- Mo5 W2 [C2/m], (100) face, 9.4 Å slab: DFT (LDA) (remark: doubtful: it includes the strain energy of another functional's geometry) surface energy per unit area 3.93 J/m2